First-principles data

HSE06 at r2SCAN's lattice run on zinc blende InP [F-43m, No. 216], phosphorus–selenium complex (PIn–SeP), charge +1, C3v symmetry finished: interatomic distance d_P–P from the defect P, averaged over 3 adjacent P atoms (single-k-point calculation, 64-site supercell) = 2.265 Å